Simulation summary

We ran r²SCAN on Pb2(SO4)F2 (C2/c) and found that its elastic tensor component C<sub>46</sub> is 0.8 GPa.

When SnAg<sub>2</sub>LaGe (I4mm) is calculated with r²SCAN, the lanthanum 5d occupation number per atom is 2.1, the La 5d-band center vs. E<sub>F</sub> (occupied states) is -2.33 eV, the lanthanum 4f occupation number per atom is 0.2, the La 4f-band center vs. E<sub>F</sub> (occupied states) is -1.57 eV, the silver 4d occupation number per atom is 9.8 and the Ag 4d-band center vs. E<sub>F</sub> (occupied states) is -5.26 eV.

We ran r²SCAN+rVV10 on HgSn3SbP (P21/m) (remark: metallic, and in good metals electrons carry most of the heat) and found that its ratio of bulk to shear moduli (K/G) is 2.57, its longitudinal wave velocity is 2.81 km/s, its speed of sound (transverse waves) is 1.42 km/s, its average acoustic velocity is 1.59 km/s, its Debye temperature is 158 K and its minimum phonon thermal conductivity is 0.35 W/(m·K).

We ran r²SCAN on Sn<sub>3</sub>Zn<sub>6</sub>Ba<sub>2</sub> (P-62m) and found that its tin 5p occupation number per atom is 4.1 and its Sn 5p-band center vs. E<sub>F</sub> (occupied states) is -2.47 eV.

When GaInZnSc (Pmmm) is calculated with r²SCAN, the Sc 3d PDOS at E<sub>F</sub> (states/eV/Sc atom) is 0.59, the Zn 3d PDOS at E<sub>F</sub> (states/eV/Zn atom) is 0.009, the In 5s PDOS at E<sub>F</sub> (states/eV/In atom) is 0.024, the In 5p PDOS at E<sub>F</sub> (states/eV/In atom) is 0.20, the Ga 4s PDOS at E<sub>F</sub> (states/eV/Ga atom) is 0.022 and the Ga 4p PDOS at E<sub>F</sub> (states/eV/Ga atom) is 0.17.

When Sn<sub>4</sub>Ni<sub>2</sub>Ca<sub>3</sub> (C2/m) is calculated with r²SCAN, the elastic tensor component C<sub>11</sub> is 84.0 GPa, the elastic tensor component C<sub>12</sub> is 47.6 GPa, the elastic tensor component C<sub>13</sub> is 36.8 GPa, the elastic tensor component C<sub>22</sub> is 124 GPa, the elastic tensor component C<sub>23</sub> is 26.8 GPa and the elastic tensor component C<sub>33</sub> is 101 GPa.

We ran r²SCAN on Al<sub>3</sub>Pd<sub>2</sub> (I4/mmm) and found that its EFG V<sub>zz</sub> (Pd) is -3.02 ×10²¹ V/m², its EFG asymmetry parameter η at the Pd site is 0.00, its absolute value of the nuclear quadrupole coupling constant of palladium is 48.2 MHz and its highest NQR transition frequency for Pd is 14.4 MHz.

We ran r²SCAN on Y6Ir5Al7 (P63/mcm) and found that its Y 4d PDOS at E<sub>F</sub> (states/eV/Y atom) is 0.55, its Ir 5d PDOS at E<sub>F</sub> (states/eV/Ir atom) is 0.28 and its Al 3p PDOS at E<sub>F</sub> (states/eV/Al atom) is 0.37.